Calculated properties

r2SCAN run on ruthenium in P6_3/mmc, #194, ordered alloy with Co substituting for 1 of 16 Ru atoms, neutral Ru15Co supercell, space group P-6m2, uniaxial tension along [0001], all other stress components relaxed (remark: not checked against measurements; earlier instabilities weren't tested; the pure host has one before its peak) finished: tensile σ_ideal (first true-stress peak) = 35.9 GPa, engineering tensile strain at peak stress = 9.3 %, relative change in theoretical tensile strength σ_th vs. the pure host = -21.1 %